Calculated properties

Compound; Space group; System; Theory; Nearest-neighbor distance of Ta at the dislocation core [Å]; Löwdin Q(Ta), core site [e]; Distance from the dislocation core center to the most stable site [Å]; Excess Voronoi volume of its most stable site in the clean dislocation core [%]
Nb; Im-3m; Ta on Nb's site at the 1/2⟨111⟩ edge dislocation, Burgers vector 1/2⟨111⟩, line along ⟨112⟩, glide plane (110), one defect per 8.0 Å of line; GGA-PBEsol; 2.76; 0.09; 4.3; 2.0